Simulation summary

Formula, Symmetry, System, Theory, Volume [Å³ per atom]
orthorhombic WTa2Mo3, Cmm2, -, r²SCAN+SOC, 16
orthorhombic Ag2AlF5, Immm, -, PET-MAD-S 1.6 (machine-learned potential), 13
rhombohedral In4N3Sb, R3m, -, r2SCAN meta-GGA, 20
hexagonal Ti2RuPtGa2, P-6m2, -, r2SCAN meta-GGA, 15
cubic BaSrWAlO6, F-43m, -, LAK, 12
Bi3SbSe6, R3m, -, optB88-vdW, 30
orthorhombic SiHF3, Cmc2_1, at 6 GPa, SevenNet-0+D3(BJ) (machine-learned potential), 10
tetragonal Ca2InGaN2, P4mm, -, HSE06 hybrid DFT, 17
orthorhombic Ga5P4Sb, Imm2, -, GFN1-xTB (tight binding), 24
orthorhombic In3Al2As5, Imm2, -, DFT (PBEsol), 26
hexagonal TaC2, P6/mmm, -, HSE06 hybrid DFT, 9
Zr3Cu2AuAl3, P-62m, -, DFT-LDA, 17
CuAu-type InGaAs2, -, +3% uniaxial strain along [001], SCAN+rVV10, 26
tetragonal B7N5As2, I-4m2, -, DFT (PBEsol), 8
tetragonal BaZn2AgGa, I4mm, -, HSEsol, 22
trigonal CaBi2O6, P-31m, +0.5% biaxial strain in the (0001) plane, HSE06 hybrid DFT, 15